Calculated properties

crystal  case  functional  remark  0 K thermochemical threshold energy [eV]
gas-phase electron-impact dissociative ionization GaCl2Br + e⁻ → Br⁺ + GaCl2 + 2e⁻  -  PBE0-D3(BJ)//ωB97X-D3(BJ)  not checked against measurements  15.26
dissociative electron attachment to gas-phase Rh(OH)2 forming OH⁻ and Rh(OH)  -  B2GP-PLYP-D3(BJ)//ωB97X-D3(BJ)  not checked against measurements  1.56
electron-impact cracking of MoCl2(CO)2 gas to MoCl(CO)2⁺ + Cl + 2e⁻  -  ωB97M-V//ωB97X-D3(BJ)  not checked against measurements; a ground state's spin is unsure  11.78
gas-phase dissociative ionization e⁻ + WOF4(OMe2) → WOF3(OMe2) + F⁺ + 2 e⁻  -  r2SCAN-D4//ωB97X-D3(BJ)  not checked against measurements  22.97
gas-phase ion-pair dissociation e⁻ + WSF3 → WSF2⁺ + F⁻ + e⁻  -  B2GP-PLYP-D3(BJ)//ωB97X-D3(BJ)  not checked against measurements; spin-contaminated  10.32
gas-phase dissociative electron attachment e⁻ + MgHEt → MgH + C2H5⁻  -  B2GP-PLYP-D3(BJ)//ωB97X-D3(BJ)  not checked against measurements  2.68
gas-phase ion-pair dissociation e⁻ + SnCl3(NC4H8) → SnCl2(NC4H8)⁺ + Cl⁻ + e⁻  ligand: pyrrolidino  r2SCAN-D4//ωB97X-D3(BJ)  not checked against measurements  7.53
electron-impact cracking of ZrCl4(PH3) gas to ZrCl4⁺ + PH3 + 2e⁻  -  ωB97M-V//ωB97X-D3(BJ)  not checked against measurements  11.67